Simulation summary

Hᵢ in La₄Al₂O₉ (space group P2₁/c) was studied in DD-RSH-CAM, where its E(+1/-1) - E_VBM equals 4.94 eV and its E_CBM - E(+1/-1) equals 2.26 eV. Cl_{O} in orthorhombic zirconium tungsten phosphate (Wyckoff position 8d at (0.15, 0.04, 0.93), chemical potential limit that minimizes the defect formation energy) was studied in r2SCAN with HSE06 band edges, where its formation energy ΔEf with the Fermi level at the center of the bandgap equals 1.21 eV. Oᵢ in Sr₄Nb₂O₉ (space group P6₃/m) was studied in r2SCAN with HSE06 band edges (remark: further charges may be stable), where its number of unpaired electrons in the 0 charge state equals 0.00, its number of unpaired electrons in the -1 charge state equals 1 and its number of unpaired electrons in the -2 charge state equals 0.00. O vacancy in Ga2GeO5 (space group Pnnm) (site 4g at 0.07 0.14 0) was studied in r2SCAN with HSE06 band edges (remark: further charges may be stable; The perfect crystal gains by a distortion that a defect or a carrier set off in another calculation, so it is probably unstable at 0 K, and these numbers are for the undistorted form), where its E(+2/0) - E_VBM equals 3.26 eV and its E_CBM - E(+2/0) equals 1.22 eV. double perovskite Ba₂MnReO₆ was studied in r2SCAN+U, where its DOS at EF with SOC equals 0.30 per eV per atom. Within DFT-r2SCAN, the (111) facet of nickel disilicide (space group Fm3̄m) (Si termination above Ni) is found to have an outward shift δz of outer Si atoms with respect to mid-slab of -0.11 angstrom. Within DFT-r2SCAN, the (011̄2) facet of LaNi₃Al₉ (space group R32) (a half layer of Al termination above Al) is found to have a surface energy per unit area of 1.67 J/m². Within r2SCAN+rVV10 with HSE06 band edges, V_{Br} in SrThBr₆ (space group Pmma) (2f position, fractional coordinates 0.25, 0.5, 0.05) (remark: further charges may be stable) is found to have an E(+1/0) - E_VBM of 3.13 eV and an E_CBM - E(+1/0) of 0.69 eV. P migration by the interstitial mechanism in GaAs (zinc-blende, charge -1) was studied in RPA+ on HSE06's orbitals, where its ΔEm for three-dimensional migration equals 0.90 eV. Within r2SCAN+rVV10, the (100) surface of Ba2YInTe5 (space group Cmc21) (ending in half a plane of Ba2YInTe5 over Ba2YInTe5) is found to have a surface energy per unit area of 0.69 J/m². The (0001) facet of Ba₃Al₃P₅ (space group R3̄c) (3 Ba termination above 3 P) was studied in r2SCAN+rVV10, where its direction-averaged surface stress (tensile positive) equals 0.1 N/m. Within r2SCAN with HSE06 band edges, Cr_{Sn} in tetragonal rutile tin dioxide is found to have a zero-phonon line for electron capture in charge state +1 of 1.68 eV, a relaxation energy E_rel (electron capture, initial charge +1) of 0.69 eV, an average phonon energy for electron capture in charge state +1 of 79 meV, a Huang–Rhys factor S (lower bound, electron capture, q = +1) of 8.7, a classical electron capture barrier ΔEb (initial charge +1) of 0.36 eV and an emission maximum assuming radiative electron capture by a center of charge +1 of 0.99 eV. A nearest-neighbor Cᵢ–Bi_{Si} pair in diamond cubic silicon was studied in DFT-r2SCAN (remark: the host may rearrange around Bi_Si–C_i(0)), where its pairing energy (Bi_{Si}⁺¹ + Cᵢ⁻¹ ⇌ (Bi_{Si}–Cᵢ)⁰, positive = bound) equals 0.80 eV. Within DFT-HSE06, Al on La's site next to N on O's site in hexagonal La2O3 (space group P-3m1) (remark: Al_La–N_O(+5) may not be converged) is found to have a metastable E(+6/+5) - E_VBM of 0.14 eV and a metastable E_CBM - E(+6/+5) of 5.17 eV. Within DFT-r2SCAN, the (100) surface of Ru2O5 (space group C2/c) (ending in half a plane of O over O and Ru) is found to have a direction-averaged surface stress (tensile positive) of 0.4 N/m. V_{O} in Mg₆ZrO₈ (space group Fm3̄m) (at (0.24, 0, 0) on a 24e lattice site) was studied in r2SCAN with HSE06 band edges (remark: The perfect crystal gains by a distortion that a defect or a carrier set off in another calculation, so it is probably unstable at 0 K, and these numbers are for the undistorted form), where its E(+2/+1) - E_VBM equals 2.90 eV, its E_CBM - E(+2/+1) equals 3.31 eV, its E(+1/0) - E_VBM equals 4.09 eV, its E_CBM - E(+1/0) equals 2.13 eV, its E(0/-1) - E_VBM equals 5.78 eV and its E_CBM - E(0/-1) equals 0.43 eV. Within DFT-HSE06, a nearest-neighbor Re_{W}–C_{S} pair in tungstenite (tungsten disulfide) (space group P6₃/mmc) is found to have an E(0/-1) - E_VBM of 0.92 eV and an E_CBM - E(0/-1) of 0.59 eV. Within DFT-r2SCAN, the (101̄0) facet of Ho₃Mn₃Ga₂Si (space group P6̄2m) (a half layer of Ho termination above Ho, Ga and Mn) is found to have an electron work function of 2.89 eV. Within r2SCAN with HSE06 band edges, Hᵢ in ordered Ga₀.₂₅Al₀.₇₅N (space group P4̄3m) is found to have an E(+1/-1) - E_VBM of 3.07 eV and an E_CBM - E(+1/-1) of 1.56 eV. Neutral V_{O} in delafossite AgScO₂ (under oxygen-rich conditions) was studied in DFT-r2SCAN, where its formation energy before geometry optimization equals 5.53 eV and its change in net magnetic moment equals 0.0 μ_B. Within DFT-HSE06, a nearest-neighbor Y_{Hf}–Al_{Zr} pair in ordered Hf₀.₅Zr₀.₅O₂ (space group Pc) (modeled as an ordered alloy) (remark: the host may rearrange around Al_Zr–Y_Hf(+1); the host may rearrange around Al_Zr(+1)) is found to have a pairing energy (Al_{Zr}⁺¹ + Y_{Hf}⁰ ⇌ (Al_{Zr}–Y_{Hf})⁺¹, positive = bound) of 1.35 eV. Within RPA+ on r2SCAN's orbitals, diffusion of interstitial tantalum in monoclinic hafnium oxide (q=+5) (remark: this method missed its lab check) is found to have an energy barrier to migration along [1 0 1] of 2.54 eV. Within r2SCAN+U, the (100) facet of MgNiO₃ (space group Pnma) (2 O termination above Mg, from the bulk band edges) is found to have an E_vac − E_VBM of 7.08 eV. Within DFT-r2SCAN, the (010) facet of Mn₂FeGe₃ (space group Cmmm) (FeGe termination above Ge) is found to have an electron work function of 4.54 eV.